We ran MS-B86bl on Ga2SbSe (space group P4/mmm) and found that its density of states N(E) averaged over approximately E$_{F}$ ± 0.2 eV is 0.331 states/eV per atom.

When LaCuSi (space group P63/mmc) is calculated with HISS, the density of states N(E) averaged over approximately E$_{F}$ ± 0.2 eV is 0.139 states/eV per atom.

We ran DFT-r2SCAN on tetragonal CuAg$_{4}$Si (space group P4/mmm) and found that its density of states N(E) averaged over approximately E$_{F}$ ± 0.2 eV is 0.345 states/eV per atom, its direction-averaged Drude plasma frequency is 6.305 eV, its ħω_p,ab is 6.590 eV, its Drude ħω_p (c-axis component) is 5.692 eV, its mean ρ$_{0}$ × λ over crystal directions is 11.98 10⁻¹⁶ Ω m² and its basal-plane ρλ is 11.24 10⁻¹⁶ Ω m².

We ran LDA (VWN) on MgLa2 (space group P4/mmm) and found that its density of states N(E) averaged over approximately E$_{F}$ ± 0.2 eV is 1.299 states/eV per atom.